{"compound": "PtSn4", "space_group": "Ccce", "method": "DFT (r2SCAN)", "formation energy [eV/atom]": -0.2}
{"compound": "1T-titanium(IV) selenide", "space_group": "P-3m1", "system": "sheet, 1L", "method": "rSCAN", "remark": "doubtful: it includes the strain energy of another functional's geometry", "formation energy [eV/atom]": -1.3}
{"compound": "Ga2Ta3", "space_group": "P4/mbm", "method": "DFT (PBEsol)", "formation energy [eV/atom]": -0.3}
{"compound": "Mo2Se2STe", "system": "sheet", "method": "PET-OMAD-S (machine-learned potential)", "formation energy [eV/atom]": -0.6}
{"compound": "α2-Ti3Ga", "method": "SevenNet-l3i5 (machine-learned potential)", "formation energy [eV/atom]": -0.4}
{"compound": "ordered GaS0.25Se0.75", "space_group": "Cm", "method": "r2SCAN+D3(BJ)", "formation energy [eV/atom]": -0.7}
{"compound": "ZrTe2 (zirconium(IV) telluride)", "space_group": "P-3m1", "system": "sheet, 1L", "method": "PET-OMAD-S (machine-learned potential)", "remark": "doubtful: it includes the strain energy of another functional's geometry", "formation energy [eV/atom]": -0.9}
{"compound": "ordered Sc0.6In0.2Al0.2N", "space_group": "Imm2", "method": "revTPSS", "remark": "doubtful: it includes the strain energy of another functional's geometry", "formation energy [eV/atom]": -1.3}
{"compound": "Ni2GaBi", "space_group": "Pmc21", "method": "SevenNet-l3i5 (machine-learned potential)", "formation energy [eV/atom]": -0.1}
{"compound": "Co2Pt3Ni", "space_group": "C2/m", "method": "DFT (PBEsol)", "formation energy [eV/atom]": 0.0}
{"compound": "ordered In0.2Ga0.4Al0.4As0.2P0.8", "space_group": "Cm", "method": "DFT (PBE)", "formation energy [eV/atom]": -0.4}
{"compound": "CsAg2I3", "space_group": "Cmcm", "method": "DFT (PBEsol)", "formation energy [eV/atom]": -0.8}
{"compound": "InAlP2", "space_group": "R3m", "method": "DFT (PBE)", "remark": "doubtful: it includes the strain energy of another functional's geometry", "formation energy [eV/atom]": -0.4}
{"compound": "LaPt2GeSi", "space_group": "P4/nmm", "method": "DFT (PBE)", "formation energy [eV/atom]": -1.0}
{"compound": "ordered Zr0.5Ti0.5O2", "space_group": "P21", "method": "DFT (PBE)", "remark": "doubtful: it includes the strain energy of another functional's geometry", "formation energy [eV/atom]": -3.2, "expt.": "ZrTiO4 (Pbcn): formation enthalpy -2024.1 kJ/mol (298 K)"}
{"compound": "ordered Hf0.5Zr0.5S0.75Se1.25", "space_group": "P3m1", "method": "MACE-MPA-0+D3(BJ) (machine-learned potential)", "formation energy [eV/atom]": -1.5}
{"compound": "ordered AlP0.5As0.25Sb0.25", "space_group": "R3m", "method": "DFT (PBE)", "formation energy [eV/atom]": -0.4}
{"compound": "Ta3Co8Al", "space_group": "C2/m", "method": "DFT (PBE)", "formation energy [eV/atom]": -0.3}
{"compound": "Ba2TiSnO6", "space_group": "Fm-3m", "method": "DFT (PBE)", "remark": "doubtful: it includes the strain energy of another functional's geometry", "formation energy [eV/atom]": -2.6}
{"compound": "Zr2NbN3", "space_group": "Immm", "method": "PET-OMat-S (machine-learned potential)", "formation energy [eV/atom]": -1.5}
{"compound": "Ca6AuMg", "space_group": "C2/m", "method": "DFT (PBEsol)", "remark": "doubtful: it includes the strain energy of another functional's geometry", "formation energy [eV/atom]": -0.2}
{"compound": "Cd3Hg3S3Te2Se", "space_group": "P31m", "method": "DFT (PBEsol)", "formation energy [eV/atom]": -0.3}
{"compound": "TiNbRu4Al2", "space_group": "R-3m", "method": "DFT (PBE)", "remark": "doubtful: it includes the strain energy of another functional's geometry", "formation energy [eV/atom]": -0.7}
{"compound": "Ca3AsPO8", "space_group": "R3m", "method": "DFT (PBEsol)", "formation energy [eV/atom]": -2.6}